DFT results

* oxygen vacancy near the a-Al2O3/a-InGa3Zn2O8 interface, 5.2 Å into the amorphous Al2O3 from interface 1, at a site bonded to 4 Al: r²SCAN (remark: one site in one model; shallow levels aren't counted; a lower structure may be missing) stable charge state across the a-InGa3Zn2O8 band gap 2 e
* metallic rhodium (Rh) [Fm-3m, No. 225], random distribution of Al on the Rh sublattice, 2.9 per 100 lattice sites: GGA-PBEsol N(EF) 1.2 states/(eV atom)